Computed values

N_O with added F near the a-Al₂O₃/a-InGaZnO₄ interface, 0.2 Å into the a-InGaZnO₄ from interface 1
functional: r2SCAN
remark: one site in one model; includes a wider rearrangement of the stack; its depth differs with its charge; not checked against measurements
Eb (positive if bound) vs. interstitial F 6.3 Å into amorphous InGaZnO₄, EF at the valence band maximum of amorphous InGaZnO₄: 1.42 eV
EB, positive when bound, relative to interstitial F 6.3 Å deep in amorphous InGaZnO₄, EF at the centre of the amorphous InGaZnO₄ gap: 1.42 eV